compound; case; method; remark; k_t² [%]
Zr-substituted wurtzite ZnO (cation-site fraction 4.17%) with compensating cation vacancies (cation-site fraction 4.17%); stress-free, Zn₄₄Zr₂O₄₈ SQS supercell, one configuration; r2SCAN meta-GGA; not checked against measurements; 6.6
wurtzite GaN co-doped with Ca (25% of cation sites) and Nb (12.5% of cation sites); stress-free, Ga₃₀Ca₁₂Nb₆N₄₈ SQS supercell, one configuration; DFT (PBEsol); "not checked against measurements; functionals disagree widely"; 0.9
wurtzite GaN with Nd on 33.3% of the cation sites; stress-free, one quasi-random Ga32Nd16N48 cell; HSE06 hybrid DFT; not checked against measurements; 4.8
Ga-substituted wurtzite Zn₀.₆₇Mg₀.₃₃O (cation-site fraction 4.17%) with compensating cation vacancies (cation-site fraction 2.08%); stress-free, Zn₂₉Mg₁₆Ga₂O₄₈ SQS supercell, one configuration; DFT (PBEsol); not checked against measurements; 12.4
wurtzite Zn₀.₆₇Mg₀.₃₃O alloyed with Ca at 16.7% of the cation sites; stress-free, Zn₂₄Mg₁₆Ca₈O₄₈ SQS supercell, one configuration; DFT-LDA; not checked against measurements; 23.7